First-principles data

CHGNet 0.3.0 (machine-learned potential) run on Ba2MgCrO6 (space group P4/mmm) finished: compression modulus = 92 GPa
DFT-PBE run on rock-salt HfN (space group Fm-3m, no. 225) finished: compression modulus = 270 GPa [experimental value: bulk modulus 306 GPa (rock salt)]
SevenNet-l3i5 (machine-learned potential) run on ScAlO3 (space group Cm) finished: compression modulus = 158 GPa [experimental value: ScAlO3 (orthorhombic perovskite, Pnma): bulk modulus 232 GPa (298 K)]
PET-OMAD-S (machine-learned potential) run on ScGaN2 (space group P4/mmm), on the lattice of ScInN2 finished: compression modulus = 108 GPa
DFT-PBE run on orthorhombic WMo (space group Cmmm, no. 65) finished: compression modulus = 281 GPa
PET-OMAD-S (machine-learned potential) run on tetragonal AgIn3As2Se2 (space group P-4m2, no. 115) finished: compression modulus = 52 GPa
MACE-MPA-0 (machine-learned potential) run on hcp Au finished: compression modulus = 136 GPa [experimental value: Au (fcc, Fm-3m): bulk modulus 180 GPa]
PET-OMat-S (machine-learned potential) run on TiWAl6 (space group C2/m) finished: compression modulus = 123 GPa
EAM (force field) run on Fe4Co3Pd (space group Im-3m) finished: compression modulus = 185 GPa
PET-OMat-S (machine-learned potential) run on tetragonal Y2GaN3 (space group I4/mmm, no. 139), constrained to the Y2InN3 lattice finished: compression modulus = 99 GPa
DFT-PBE run on Ga2Al2NP3 (space group Pm) finished: compression modulus = 87 GPa
PET-OMat-S (machine-learned potential) run on orthorhombic CrFePt2 (space group Pmmm, no. 47) finished: compression modulus = 168 GPa